Computed values

Within r²SCAN, In2SnGeGa2Te6 (space group Amm2) is found to have a ρ of 6.367 g/cc, an average distance from each atom to its closest neighbor of 2.942 Å, a lattice parameter c of 18.83 Å, an average distance d_avg from Ge to the 5 nearest atoms of 2.983 Å and an average distance d_avg from Sn to the 5 nearest atoms of 3.031 Å.
Within HSE06, monoclinic Hg2MgZn3SSe5 (space group Cm) is found to have a ρ of 5.789 g/cc, an average distance from each atom to its closest neighbor of 2.481 Å, a cell length a of 13.71 Å, a lattice parameter b of 4.130 Å, a lattice parameter c of 11.75 Å and an interaxial angle β in the conventional cell of 115.3 °.
tetragonal Sr2VInAl2S8 (space group P-42m) was studied in HSE06, where its ρ equals 3.100 g/cc, its average distance from each atom to its closest neighbor equals 2.403 Å, its cell length a equals 7.509 Å, its lattice parameter c equals 6.189 Å, its average distance d_avg from V to the 4 nearest atoms equals 2.343 Å and its average distance d_avg from In to the 4 nearest atoms equals 2.464 Å.
Hf2B3C (space group Imm2) was studied in r²SCAN, where its ρ equals 11.62 g/cc, its average distance from each atom to its closest neighbor equals 1.980 Å, its cell length a equals 3.043 Å, its lattice parameter b equals 7.165 Å, its lattice parameter c equals 5.263 Å and its average distance d_avg from B to the 3 nearest atoms equals 1.764 Å.
monoclinic ZrU3S4Se4 (space group Pm) was studied in PBEsol, where its ρ equals 8.647 g/cc, its average distance from each atom to its closest neighbor equals 2.750 Å, its cell length a equals 7.170 Å, its lattice parameter b equals 3.947 Å, its lattice parameter c equals 8.478 Å and its interaxial angle β in the conventional cell equals 90.68 °.
Within r²SCAN, orthorhombic Tl2VCl3F3 (space group Fmm2) is found to have a ρ of 5.050 g/cc, an average distance from each atom to its closest neighbor of 2.305 Å, a cell length a of 8.666 Å, a lattice parameter b of 9.534 Å, a lattice parameter c of 9.918 Å and an average F nearest-neighbor distance of 1.806 Å.
Within r²SCAN, rhombohedral LaY3Zr4O14 (space group R-3m) is found to have a ρ of 5.578 g/cc, an average distance from each atom to its closest neighbor of 2.140 Å, a cell length a of 7.485 Å, a lattice parameter c of 18.31 Å and an average distance d_avg from Zr to the 6 nearest atoms of 2.088 Å.
tetragonal CrNiRh2 (space group P4/mmm) was studied in r²SCAN (remark: doubtful), where its ρ equals 10.18 g/cc, its average distance from each atom to its closest neighbor equals 2.618 Å, its average distance d_avg from Rh to the 12 nearest atoms equals 2.634 Å and its average distance d_avg from Ni to the 12 nearest atoms equals 2.634 Å.